HSE06-D3//r2SCAN+rVV10 run on NMe3 adsorbed on dried amorphous SiO2, with strained, exposed Si and 1.4 free OH per nm², coverage 0.69 per nm², intact (remark: the same calculation in r2SCAN+rVV10 missed its lab check; one small patch, and a learned potential made the glass; the surface is metastable, as it has a lower form) finished: adsorption energy (negative if bound) = -1.78 eV